Calculations on RbLaS2 [R-3m] (biaxial ε∥ = -1.2%, (10-10) plane) with r2SCAN yield a static relative permittivity of 11.6. With PBE, we obtain for YSc2In2N5 [Immm] (biaxial ε∥ = +0.8%, (001) plane) (remark: doubtful) a static relative permittivity of 70.8. Calculations on ScInN2 [P4/mmm] with PBE (remark: doubtful) yield a static relative permittivity of 76.5. Calculations on ordered Cd0.5Zn0.5S [P3m1] with PBEsol yield a static relative permittivity of 9.4. With PBE, we obtain for YScInN3 [I4mm] (biaxial ε∥ = -1%, (100) plane) (remark: doubtful) a static relative permittivity of 107.1. Calculations on ordered Mg0.5Zn0.5O [R-3m] with PBEsol yield a static relative permittivity of 16.2. With r2SCAN, we obtain for Sc2InGaO6 [R3] (uniaxial strain ε = +3% along [1-100]) a static relative permittivity of 17.2. With PBEsol, we obtain for MgCdZnSe3 [P3m1] (remark: doubtful) a static relative permittivity of 9.7. With r2SCAN, we obtain for ScInAl2N4 [P3m1] a static relative permittivity of 10.6. Calculations on KNaH2S2 [Pm] ((001) plane strained biaxially by -1.5%, remaining dimensions unchanged) with r2SCAN yield a static relative permittivity of 10.0. Calculations on Y2HfGeO7 [Cm] with PBEsol yield a static relative permittivity of 10.1. With PBE, we obtain for ScInGa2O6 [R3] (biaxial ε∥ = +1.6%, (0001) plane) a static relative permittivity of 19.1. Calculations on cubic CdS [F-43m] (P = 4 GPa) with PBEsol (remark: doubtful) yield a static relative permittivity of 9.3. In the lab, CdS (P63mc) at ambient pressure shows a static permittivity of 8.9 (300 K). Calculations on fluorite CdF2 [Fm-3m] with PBE+D3(BJ) yield a static relative permittivity of 8.8. In experiments on CdF2 (Fm-3m), the static permittivity is 8.33 (fluorite, 298 K). With PBEsol, we obtain for orthorhombic perovskite BaTiO3 (uniaxial strain ε = +3% along [010]) a static relative permittivity of 57.0. When unstrained BaTiO3 (orthorhombic, Amm2) is measured, the static permittivity is 800 (213 to 268 K, approximate, below 1e8 Hz). With PBEsol, we obtain for InGa2AlP4 [Amm2] ((100) plane strained biaxially by -3%, remaining dimensions unchanged) (remark: doubtful) a static relative permittivity of 12.0. Calculations on WSSe [P-3m1] (+0.75% uniaxial strain along [11-20]) with PBE+D3(BJ) yield a static relative permittivity of 12.6. Calculations on HfTiO4 [Pmc21] (+0.75% biaxial strain in the (100) plane) with r2SCAN yield a static relative permittivity of 15.5. In the lab, unstrained HfTiO4 (phase not stated) shows a static permittivity of 34.6 (ceramic, furnace-cooled (low) form). Calculations on TiSiO4 [F-43m] (biaxial ε∥ = +1.5%, (001) plane) with PBE yield a static relative permittivity of 5.0. As measured, Ti0.5Si0.5O2 (alloy) has a static permittivity of 23 (sol-gel film calcined at 600 C, 0.5 kHz to 13 MHz, approximate). Calculations on Ca2SbCl [P3m1] with PBEsol yield a static relative permittivity of 11.1. Calculations on rutile-type ZnF2 ([001]–[100] shear strain: +2.25%) with PBE yield a static relative permittivity of 8.6. Calculations on CsCu2Br3 [Cmcm] (at 3 GPa) with PBEsol yield a static relative permittivity of 7.6. Calculations on MgO (biaxial ε∥ = -2.4%, (001) plane) with PBE yield a static relative permittivity of 10.5. Experimentally, unstrained MgO (Fm-3m) has a static permittivity of 9.8 (at 10 GHz). With PBEsol, we obtain for ordered AlP0.5As0.5 [P3m1] ([1-100]–[0001] shear strain: +2.4%) a static relative permittivity of 11.1. Calculations on AlN (biaxial ε∥ = -4.5%, (11-20) plane) with PBE yield a static relative permittivity of 8.5. Experiment gives unstrained AlN (P63mc) a static permittivity of 9 (approximate). With LDA, we obtain for Zn3SeTe2 [P3m1] (remark: doubtful) a static relative permittivity of 12.1. With PBEsol, we obtain for ordered Sn0.5Si0.5O2 [Cmmm] (biaxial ε∥ = +0.75%, (010) plane) a static relative permittivity of 13.2. Calculations on ordered In0.5Ga0.5S [P-3m1] (biaxial ε∥ = -0.75%, (0001) plane) with PBE+D3(BJ) (remark: doubtful) yield a static relative permittivity of 9.4. With PBEsol, we obtain for KMgP [P4/nmm] (biaxial ε∥ = -3%, (110) plane) a static relative permittivity of 10.7. Calculations on bütschliite K2CaC2O6 (biaxial ε∥ = -1.5%, (0001) plane) with PBE yield a static relative permittivity of 7.0. Calculations on MgCdZn2O4 [Pmm2] ((100) plane strained biaxially by -3%, remaining dimensions unchanged) with LDA (remark: doubtful) yield a static relative permittivity of 8.4. With PBE, we obtain for GeSi2N4 [Pm] (at 20 GPa) a static relative permittivity of 8.9.